monoclinic hafnium(IV) oxide [P21/c, no. 14], zirconium incorporated on the hafnium sublattice complexed with scandium incorporated on the hafnium sublattice, charge +1, spin 1, about C1 symmetry, nucleus: Hf with 7 O at 2.04 to 2.24 Å, 2.16 Å from the atom with the most spin; PBEsol on HSE06 geometries; spin density integrated over the atom's Voronoi cell: -0.009 electrons
3C-carborundum, missing silicon atom complexed with phosphorus incorporated on the silicon sublattice, 3C polytype, charge -1, spin 1, about Cs symmetry, nucleus: Si with 4 C at 1.82 to 1.91 Å, 1.82 Å from the atom with the most spin, mean of 2 alike; DD-PBE0 on HSE06 geometries; spin density integrated over the atom's Voronoi cell: 0.004 electrons